DFT results

r2SCAN+rVV10 run on HfF4·3H2O (space group P21/c) finished: electron mass (at 6° from a) = 2.5 m_e, electron mass (along b) = 12 m_e, electron mass (at 6° from the normal to the ab plane) = 16 m_e
r2SCAN+rVV10 run on AlAuSe2 (space group C2) finished: electron mass (along b) = 0.28 m_e, electron mass (at 20° from [101]) = 0.38 m_e, electron mass (at 23° from [10−1]) = 0.61 m_e
r2SCAN+rVV10 run on RbTl2Br4 (space group P2/m) finished: electron mass (along [10−1]) = 2.3 m_e, electron mass (at 2° from [101]) = 3.9 m_e, electron mass (along b) = 4.4 m_e
r2SCAN+rVV10 run on SbS2 (space group P21) finished: electron mass (along b) = 0.23 m_e, electron mass (at 7° from [10−1]) = 0.62 m_e, electron mass (at 13° from [101]) = 1.7 m_e
r2SCAN+rVV10 run on C4H5NO3 (space group P212121) finished: electron mass (along c) = 12 m_e
r2SCAN+rVV10 run on InPb2I5 (space group I4/mcm) finished: electron mass (in the ab plane) = 0.31 m_e, electron mass (along c) = 35 m_e
r2SCAN+U run on WTiBiO6 (space group C2) finished: electron mass (along [101]) = 0.69 m_e, electron mass (at 28° from a) = 1.5 m_e, electron mass (along b) = 2.7 m_e
r2SCAN+rVV10 run on UK5S5 (space group C2/m) finished: electron mass (along b) = 2.5 m_e
DFT (r2SCAN) run on Al2SrGe2O8 (space group P-3) finished: electron mass (in the ab plane) = 0.44 m_e, electron mass (along c) = 0.48 m_e
DFT (r2SCAN) run on Nd2NF3 (space group C2/m) finished: electron mass (along b) = 1.9 m_e, electron mass (at 5° from c) = 2.1 m_e, electron mass (at 5° from the normal to the bc plane) = 4.2 m_e
DFT (r2SCAN) run on TiLi2S3 (space group C2/m) finished: electron mass (normal to the bc plane) = 0.92 m_e, electron mass (along b) = 1.5 m_e, electron mass (along c) = 1.6 m_e
DFT (r2SCAN) run on ReAc2O5 (space group I4/m) finished: electron mass (in the ab plane) = 9.5 m_e, electron mass (along c) = 6.6 m_e
r2SCAN+rVV10 run on C36H26S4 (space group P-1) finished: electron mass (at 7° from b) = 0.75 m_e, electron mass (at 11° from the normal to the bc plane) = 2.9 m_e
DFT (r2SCAN) run on Sb3O13P3 (space group P21/m) finished: electron mass (along b) = 0.40 m_e, electron mass (at 14° from the normal to the bc plane) = 2.8 m_e, electron mass (at 14° from c) = 13 m_e
r2SCAN+rVV10 run on CuLa2CsSeS3 (space group Cmcm) finished: electron mass (along a) = 0.44 m_e, electron mass (along b) = 1.2 m_e, electron mass (along c) = 2.5 m_e
r2SCAN+U run on Rb2KMn2F7 (space group I4/mmm) finished: electron mass (in the ab plane) = 0.50 m_e, electron mass (along c) = 0.55 m_e
DFT (r2SCAN) run on Mn2GeTe2F2 (space group P-4m2) finished: electron mass (in the ab plane) = 0.83 m_e, electron mass (along c) = 2.7 m_e
DFT (r2SCAN) run on pseudo-hollandite Cr5TlS8 finished: electron mass (along b) = 1.6 m_e, electron mass (at 18° from [101]) = 2.8 m_e, electron mass (at 21° from [10−1]) = 19 m_e
DFT (r2SCAN) run on Sr2SnO4 (distrontium stannate) (space group Cmce) finished: electron mass (along c) = 0.37 m_e, electron mass (along a) = 0.37 m_e, electron mass (along b) = 0.51 m_e
r2SCAN+rVV10 run on TiCoCs2S4 (space group Fddd) finished: electron mass (along a) = 13 m_e
DFT (r2SCAN) run on Sr2PbO4 (strontium orthoplumbate) (space group Pbam) finished: electron mass (along c) = 0.34 m_e, electron mass (along a) = 0.45 m_e, electron mass (along b) = 0.46 m_e
DFT (r2SCAN) run on BaOsO5 (space group Imm2) finished: electron mass (along b) = 1.9 m_e, electron mass (along a) = 6.0 m_e, electron mass (along c) = 13 m_e
r2SCAN+rVV10 run on C12H20AuF6N4Sb (space group P-1) finished: electron mass (at 18° from [10−1]) = 4.1 m_e, electron mass (at 23° from the normal to the ac plane) = 5.9 m_e, electron mass (at 14° from [111]) = 6.6 m_e
DFT (r2SCAN) run on Sr3B6O11F2 (space group P21) finished: electron mass (at 16° from c) = 0.55 m_e, electron mass (at 16° from the normal to the bc plane) = 0.66 m_e, electron mass (along b) = 0.70 m_e
r2SCAN+rVV10 run on RbCmPo2 (space group R-3m) finished: electron mass (in the ab plane) = 0.53 m_e, electron mass (along c) = 1.5 m_e
DFT (r2SCAN) run on Na4FeU3N8 (space group C2/m) finished: electron mass (at 10° from a) = 4.3 m_e, electron mass (along b) = 5.8 m_e, electron mass (at 10° from the normal to the ab plane) = 10 m_e
r2SCAN+rVV10 run on Rb3ZrS3 (space group C2/m) finished: electron mass (at 9° from [10−1]) = 0.60 m_e, electron mass (along b) = 0.71 m_e, electron mass (at 2° from [101]) = 1.1 m_e
r2SCAN+rVV10 run on SnRbCsS3 (space group C2/m) finished: electron mass (along b) = 0.50 m_e, electron mass (at 12° from c) = 0.57 m_e, electron mass (at 12° from the normal to the bc plane) = 0.88 m_e
r2SCAN+rVV10 run on UAg2LiCl8 (space group P2/m) finished: electron mass (along a) = 7.2 m_e, electron mass (normal to the ab plane) = 48 m_e, electron mass (along b) = 48 m_e
r2SCAN+rVV10 run on Tl2GeSe2S (space group C2/m) finished: electron mass (at 7° from c) = 0.28 m_e, electron mass (at 7° from the normal to the bc plane) = 0.84 m_e, electron mass (along b) = 0.92 m_e
DFT (r2SCAN) run on Cu(IO3)2 (cupric iodate) (space group P21) finished: electron mass (along b) = 5.3 m_e, electron mass (along a) = 9.6 m_e
r2SCAN+rVV10 run on C13H16N2S (space group P-1) finished: electron mass (at 7° from a) = 3.2 m_e, electron mass (at 12° from b) = 4.3 m_e, electron mass (at 5° from the normal to the ab plane) = 20 m_e